{"formula": "Li3Zn", "sg": "P-6m2", "xc": "HSE06", "DOS near E_F (about ±0.2 eV) [states/eV per atom]": 0.317, "Fermi-surface average of v_F [10⁵ m/s]": 9.285}
{"formula": "HfCl2I2", "sg": "P2/c", "xc": "r²SCAN+D3(BJ)", "formation energy [eV/atom]": -1.74}
{"formula": "SrPdZnGa", "sg": "R3m", "xc": "r²SCAN+rVV10", "remark": "doubtful: it includes the strain energy of another functional's geometry", "formation energy [eV/atom]": -0.54}
{"formula": "Cd2ZnSeTeS", "sg": "Cc", "xc": "HISS", "calculated band gap [eV]": 2.39}